Computed values

formula; symmetry; case; method; remark; computed lowest direct band-gap energy E_dir [eV]
Mo1 Se4 W1; -; 2D form; HSE; -; 2.089
As1 Cl2 Cs1 Sr2; P-6m2, #187; applied [0001]–[1-100] shear of +2.25%; GW (G0W0 from PBE); -; 1.081
ilmenite-type MnGeO3; R-3; -; GGA-PBEsol; doubtful; 1.156
PdSeO4; C2/c; +3.6% shear strain between [100] and [010]; PBE0@PBE; -; 4.016